DFT results

| formula | system | theory | remark | smallest-magnitude principal value of the ¹⁷⁷Hf hyperfine tensor [MHz] | intermediate-magnitude principal value of the ¹⁷⁷Hf hyperfine tensor [MHz] | largest-magnitude principal value of the ¹⁷⁷Hf hyperfine tensor [MHz] |
|---|---|---|---|---|---|---|
| monoclinic hafnium oxide | Rh in an interstitial position, charge +2, spin 1/2, about Ci symmetry, nucleus: Hf with 7 O at 2.04 to 2.25 Å and 1 Rh at 2.57 Å, 2.57 Å from the atom with the most spin, mean of 2 alike | DFT-HSE06 | hardly checked against measurements for such a metal; the isotropic part lacks core polarization | -1.60 | -2.75 | -3.35 |